{"compound": "cubic double perovskite AgBr6Cs2In", "method": "PBEsol+D3(BJ)", "remark": "without LO-TO splitting", "highest optical phonon frequency at Γ [cm⁻¹]": 188}
{"compound": "magnesium tin zinc oxide MgSnZnO3", "space_group": "P3m1", "method": "r2SCAN", "remark": "without LO-TO splitting", "highest optical phonon frequency at Γ [cm⁻¹]": 572}
{"compound": "intermetallic IrCoNiAl", "space_group": "F-43m", "method": "PBE", "remark": "without LO-TO splitting", "highest optical phonon frequency at Γ [cm⁻¹]": 324}
{"compound": "marcasite-type P2Ru", "space_group": "Pnnm", "system": "+1% uniaxial strain along [100]", "method": "LDA", "remark": "without LO-TO splitting", "highest optical phonon frequency at Γ [cm⁻¹]": 511}
{"compound": "yttrium gadolinium copper oxide YGdCuO4", "space_group": "Cmcm", "method": "MACE-MPA-0 (machine-learned potential)", "remark": "without LO-TO splitting", "highest optical phonon frequency at Γ [cm⁻¹]": 563}
{"compound": "magnesium cobalt oxide MgCo3O4", "space_group": "Pm", "method": "SevenNet-l3i5 (machine-learned potential)", "remark": "without LO-TO splitting", "highest optical phonon frequency at Γ [cm⁻¹]": 482}
{"compound": "AsIn2P", "space_group": "P-4m2", "system": "+1.2% biaxial strain in the (001) plane", "method": "GFN1-xTB (tight binding)", "remark": "without LO-TO splitting", "highest optical phonon frequency at Γ [cm⁻¹]": 323}
{"compound": "cubic O3W", "method": "MACE-MPA-0 (machine-learned potential)", "remark": "without LO-TO splitting", "highest optical phonon frequency at Γ [cm⁻¹]": 576}
{"compound": "SnPbSi14", "space_group": "P-42m", "method": "PET-OMat-S (machine-learned potential)", "remark": "without LO-TO splitting", "highest optical phonon frequency at Γ [cm⁻¹]": 470}
{"compound": "lithium tantalum niobium sulfide Li2TaNbS6", "space_group": "R3", "method": "PBE", "remark": "without LO-TO splitting", "highest optical phonon frequency at Γ [cm⁻¹]": 442}
{"compound": "GeSSe", "system": "2D sheet", "method": "PBE", "remark": "without LO-TO splitting", "highest optical phonon frequency at Γ [cm⁻¹]": 353}
{"compound": "Al2SSe", "space_group": "Pmn21", "method": "PBEsol", "remark": "without LO-TO splitting", "highest optical phonon frequency at Γ [cm⁻¹]": 467}